First-principles data

Task: estimate the DFT-LDA result for Ni₄Y₃La [Cm, monoclinic] (remark: doubtful: it includes the strain energy of another functional's geometry).
Answer: energy of mixing from LaNi and YNi in the Cmcm structure 8.558 meV/atom